BaCuBi in P63/mmc | r2SCAN+rVV10 | G-modulus: 30 GPa | Young's modulus of elasticity: 73 GPa
CdBeSe2 (cadmium beryllium selenide) in Pna21, (120)-oriented surface | r²SCAN | surface energy: 0.39 J/m²
BiPtSe (bismuth platinum selenide) in P213 | r2SCAN, with independent particles | k (film, λ = 193 nm): 2.05 | thin-film refractive index (n) at λ = 193 nm: 1.51 | layer thickness d (OD = 3, λ = 193 nm): 53 nm
Y4Te7 (yttrium telluride) in P-42m | r2SCAN+rVV10 | atomic volume: 29.9 Å³/atom
rhombohedral BiFeO3 in R3c, element: Fe | PBEsol+U+V | mean Hubbard parameter U from linear-response calculations: 6.20 eV | average metal–ligand intersite Hubbard V from linear response: 0.98 eV | fraction of d character at the top of the valence band in PBEsol+U+V: 4 %
PSbSr2Zn(021) slab in Cmc21 | r2SCAN+rVV10 (remark: may be polar) | surface energy: 0.89 J/m²
Ca2YSe3 (calcium yttrium selenide) in P-3m1, (10-13)-oriented surface | r²SCAN | surface energy: 0.65 J/m²
BrDyF2 in R-3m | HSE06+D3 | enthalpy of formation: -3.62 eV atom⁻¹
CsCl-type MgPd(111) slab | r²SCAN | WF: 4.01 eV
Sr4Ta2O9 (strontium tantalum oxide) in P-3c1 | r²SCAN | G-modulus: 42 GPa | Young's modulus of elasticity: 112 GPa
CaCu5-type lanthanum pentanickel(20-21) slab | r²SCAN | WF: 3.70 eV [observed: LaNi5 (phase not stated): work function 3.47 eV (1200 to 1450 K, thermionic, at maximum emission current, thermionic emission)]
YHfN in P-6m2 | r²SCAN | incompressibility: 120 GPa
CdGa4Sb4Se in R3m | rev-vdW-DF2 | calculated Eg: 0.00 eV
MgNiF6 in R-3 | r2SCAN+U | mass density: 3.73 g/cm^3 | formation energy with respect to competing phases: -45 meV atom⁻¹
Hf2Pd3Zn in P4mm | the bands' velocities (r2SCAN, with PBEsol's spin-orbit correction) | ħω_p (r2SCAN, incl. any SOC correction): 3.54 eV
HfVCl6 (hafnium vanadium chloride) in P-31c | r2SCAN+U+rVV10 | atomic volume: 24.5 Å³/atom
RbBiS2 (rubidium bismuth sulfide) in R-3m | r2SCAN+rVV10 | enthalpy of formation: -0.93 eV atom⁻¹
CuTaS3 (copper tantalum sulfide) in Pnma | r²SCAN | enthalpy of formation: -0.92 eV atom⁻¹
B1 yttrium(III) nitride | r2SCAN, Reuss's bound at 300 K | bulk modulus (Reuss bound) at 300 K calculated with r²SCAN: 163.7 GPa
Tm3Fe2Ge3 (thulium iron germanide) in Cmcm | r²SCAN | mass density: 9.22 g/cm^3 | formation energy with respect to competing phases: 51 meV atom⁻¹ | total DOS at the Fermi energy: 0.50 per eV per atom
ordered MgGe0.5Si0.5N2 in Pmn21 | r2SCAN+rVV10 | magnetic moment: 0.00 μ_B/atom
Cu4MnTe4 (copper manganese telluride) in I-42m | r²SCAN | largest local moment: 4.03 μB | saturation magnetisation μ_0M_s: 0.20 T | absolute DOS spin polarization at EF: 30 % | ferromagnetic stabilization energy relative to the lowest competing magnetic order: 32 meV per magnetic atom
Ge5Te6 in R-3m | HSE06+D3 | enthalpy of formation: -0.07 eV atom⁻¹
wurtzite-derived cadmium germanium nitride | HSE | calculated min. direct gap: 2.31 eV